Computed values

According to one-shot HSE06 on r²SCAN+rVV10 orbitals and geometries, an M-phase (P21/c) HfO2 (111) film with 5 layers of metal ions and vacuum on both sides (each surface carrying 6 added H2O per 49 Å²) (remark: this method missed its lab check; some molecules are loosely bound and turn easily; sensitive to the arrangement of H; the k-mesh can miss a band edge) has a depth of the bulk valence band maximum below the average of the two surface vacuum levels of 6.75 eV.

At the r²SCAN+rVV10 level, an M-phase (P21/c) Hf0.5Zr0.5O2 (-101) film with 6 layers of metal ions and vacuum on both sides (Hf planes alternating with Zr planes, no capping or adsorbates) (remark: not checked against measurements; the k-mesh can miss a band edge) shows an IP (average of both sides) of 6.79 eV, an electron affinity χ (two-surface average) of 2.20 eV and a calculated VBM–CBM gap (counting any surface states) of 4.6 eV.

According to HSE06 on r²SCAN+rVV10 geometries, a vacuum-separated ZrO2 (100) slab containing 6 cation planes and constructed from the nonpolar orthorhombic structure (space group Pbcn) (indexed in a 5.0 × 5.6 × 5.2 Å basis, double-sided H2O adsorption, 2 per side per 29 Å² cell) (remark: not checked against measurements; the Pbcn crystal isn't quite a minimum; sensitive to the arrangement of H; the k-mesh can miss a band edge) has an IP (average of both sides) of 6.85 eV, an electron affinity χ (two-surface average) of 0.82 eV and a calculated VBM–CBM gap (counting any surface states) of 6.0 eV.

At the one-shot HSE06 on r²SCAN+rVV10 orbitals and geometries level, the 8-cation-layer unsupported (100) slab of anatase TiO2 (space group I41/amd) (2×1 slab, coverage of 4 HCl per 72 Å² on each face) (remark: this method missed its lab check; sensitive to the arrangement of H; the k-mesh can miss a band edge) shows a depth of the bulk valence band maximum below the average of the two surface vacuum levels of 9.16 eV.